DFT results

Calculations on YScCTe (P63mc) with r2SCAN meta-GGA yield a states at the Fermi level per eV per atom of its element (Y 4d) of 0.17, a states at the Fermi level per eV per atom of its element (Sc 3d) of 0.22, a states at the Fermi level per eV per atom of its element (C 2p) of 0.039, a states at the Fermi level per eV per atom of its element (Te 5s) of 0.001 and a states at the Fermi level per eV per atom of its element (Te 5p) of 0.12. Calculations on SrPdO(PO4) (C2/c) with r2SCAN meta-GGA yield a states at the Fermi level per eV per atom of its element (Sr 4d) of 0.018, a states at the Fermi level per eV per atom of its element (Pd 4d) of 1.15, a states at the Fermi level per eV per atom of its element (P 3p) of 0.002 and a states at the Fermi level per eV per atom of its element (O 2p) of 0.23. With r2SCAN meta-GGA, we obtain for SrAu3Sn (I4mm) a states at the Fermi level per eV per atom of its element (Sr 4d) of 0.46, a states at the Fermi level per eV per atom of its element (Au 5d) of 0.094, a states at the Fermi level per eV per atom of its element (Sn 5s) of 0.10 and a states at the Fermi level per eV per atom of its element (Sn 5p) of 0.72. Calculations on In2AmTe4 (Cccm) with r2SCAN+rVV10 yield a states at the Fermi level per eV per atom of its element (In 5s) of 0.004, a states at the Fermi level per eV per atom of its element (In 5p) of 0.002, a states at the Fermi level per eV per atom of its element (Am 6d) of 0.010, a states at the Fermi level per eV per atom of its element (Am 5f) of 0.47, a states at the Fermi level per eV per atom of its element (Te 5s) of 0.001 and a states at the Fermi level per eV per atom of its element (Te 5p) of 0.012. Calculations on SrAu4Si (Cmcm) with r2SCAN meta-GGA yield a states at the Fermi level per eV per atom of its element (Sr 4d) of 0.36, a states at the Fermi level per eV per atom of its element (Au 5d) of 0.073 and a states at the Fermi level per eV per atom of its element (Si 3p) of 0.49. With r2SCAN meta-GGA, we obtain for ThRh2Cd (P4/mmm) a states at the Fermi level per eV per atom of its element (Th 6d) of 0.31, a states at the Fermi level per eV per atom of its element (Th 5f) of 0.076, a states at the Fermi level per eV per atom of its element (Rh 4d) of 0.11 and a states at the Fermi level per eV per atom of its element (Cd 4d) of 0.011. With r2SCAN meta-GGA, we obtain for SrMgZn2Ga2 (P-3m1) a states at the Fermi level per eV per atom of its element (Sr 4d) of 0.54, a states at the Fermi level per eV per atom of its element (Zn 3d) of 0.011, a states at the Fermi level per eV per atom of its element (Ga 4s) of 0.019 and a states at the Fermi level per eV per atom of its element (Ga 4p) of 0.49. Calculations on Y4GeSe3 (Cmmm) with r2SCAN meta-GGA yield a states at the Fermi level per eV per atom of its element (Y 4d) of 0.55, a states at the Fermi level per eV per atom of its element (Ge 4s) of 0.003, a states at the Fermi level per eV per atom of its element (Ge 4p) of 0.10 and a states at the Fermi level per eV per atom of its element (Se 4p) of 0.066. Calculations on Sc3Ni2IrSn3 (P-62m) with r2SCAN meta-GGA yield a states at the Fermi level per eV per atom of its element (Sc 3d) of 0.54, a states at the Fermi level per eV per atom of its element (Ni 3d) of 0.31, a states at the Fermi level per eV per atom of its element (Ir 5d) of 0.21, a states at the Fermi level per eV per atom of its element (Sn 5s) of 0.008 and a states at the Fermi level per eV per atom of its element (Sn 5p) of 0.24. Calculations on LiMg3Ag (Cmcm) with r2SCAN meta-GGA yield a states at the Fermi level per eV per atom of its element (Ag 4d) of 0.022. With r2SCAN meta-GGA, we obtain for La2RhIr3Sn4 (P-4m2) a states at the Fermi level per eV per atom of its element (La 5d) of 0.72, a states at the Fermi level per eV per atom of its element (La 4f) of 0.084, a states at the Fermi level per eV per atom of its element (Rh 4d) of 0.40, a states at the Fermi level per eV per atom of its element (Ir 5d) of 0.50, a states at the Fermi level per eV per atom of its element (Sn 5s) of 0.046 and a states at the Fermi level per eV per atom of its element (Sn 5p) of 0.37. With r2SCAN meta-GGA, we obtain for Sr6AgIn5 (Cmmm) a states at the Fermi level per eV per atom of its element (Sr 4d) of 0.49, a states at the Fermi level per eV per atom of its element (Ag 4d) of 0.032, a states at the Fermi level per eV per atom of its element (In 5s) of 0.048 and a states at the Fermi level per eV per atom of its element (In 5p) of 0.73. Calculations on SrAcPt2 (Amm2) with r2SCAN meta-GGA yield a states at the Fermi level per eV per atom of its element (Sr 4d) of 0.38, a states at the Fermi level per eV per atom of its element (Ac 6d) of 0.66, a states at the Fermi level per eV per atom of its element (Ac 5f) of 0.10 and a states at the Fermi level per eV per atom of its element (Pt 5d) of 0.11. With r2SCAN+rVV10, we obtain for Rb4CePa3S12 (Im-3m) a states at the Fermi level per eV per atom of its element (Ce 5d) of 0.002, a states at the Fermi level per eV per atom of its element (Ce 4f) of 0.11, a states at the Fermi level per eV per atom of its element (Pa 6d) of 0.003, a states at the Fermi level per eV per atom of its element (Pa 5f) of 0.074 and a states at the Fermi level per eV per atom of its element (S 3p) of 0.54. With r2SCAN meta-GGA, we obtain for PtAu3Sn6 (P21/c) a states at the Fermi level per eV per atom of its element (Pt 5d) of 0.17, a states at the Fermi level per eV per atom of its element (Au 5d) of 0.079, a states at the Fermi level per eV per atom of its element (Sn 5s) of 0.065 and a states at the Fermi level per eV per atom of its element (Sn 5p) of 0.38. Calculations on FeCo7Rh2 (P-1) with r2SCAN meta-GGA yield a states at the Fermi level per eV per atom of its element (Fe 3d) of 0.46, a states at the Fermi level per eV per atom of its element (Co 3d) of 0.67 and a states at the Fermi level per eV per atom of its element (Rh 4d) of 0.56.